DFT results

nickel atom in place of aluminum at the Σ5 [001](310) symmetric tilt grain boundary in L12 Al3Sc, solute on the Al site 2.5 Å away from the interface plane, boundary area of 1.06 nm² per solute atom
functional: DFT-r2SCAN
remark: not checked against measurements
segregation energy from a substitutional site in bulk Al3Sc (negative if bound): -0.66 eV

W occupying Al sites at the coincidence-lattice interface of Al3Sc(111) against Ta-terminated TaN(0001) (WC structure), interfacial solute density of one atom per 0.87 nm², 1:4 surface cells in coincidence at 0°, TaN side strained by -1.6% and -1.6%
functional: DFT-r2SCAN
remark: not checked against measurements; an idealized interface, with no sites tried inside the TaN
segregation energy from a substitutional site in bulk Al3Sc (negative if bound) (most stable site): 0.03 eV